Pt₁₅CoSe₁₆ (Fmmm, No. 69) by DFT-r2SCAN → crystal density 10.25 g cm⁻³, signed distance to the hull of all other phases (positive above) 33 meV atom⁻¹, cohesive energy per atom 4.43 eV per atom
MoZnN₂ (P6₃mc, No. 186) by DFT-r2SCAN → crystal density 7.48 g cm⁻³, signed distance to the hull of all other phases (positive above) 8 meV atom⁻¹, cohesive energy per atom 4.59 eV per atom